compound & system & theory & magnetic moment within the GeF's atomic spheres (at 15.37 fs) [μB] & magnetic moment within the GeF's atomic spheres (at 31.95 fs) [μB] & magnetic moment within the GeF's atomic spheres (at 50.79 fs) [μB] & magnetic moment within the GeF's atomic spheres (at 73.67 fs) [μB] & magnetic moment within the GeF's atomic spheres (at 96.55 fs) [μB] & magnetic moment within the GeF's atomic spheres (at 122.71 fs) [μB] \\
\hline
initially bare Ge(100), with buckled dimers (p(2×2)), then modified (added F: 6.3 per nm²) & recoil ejection of GeF from the surface, kick along the outward normal to the group GeF as a whole, which has 3 Ge-Ge bonds to the surface and whose Ge lies 1.64 Å below the highest atom, 1.28 nm² cell at 0 K, one trajectory after a recoil of 6.209 eV & r2SCAN molecular dynamics & 0.00 & 0.00 & 0.00 & 0.04 & 0.00 & 0.00 \\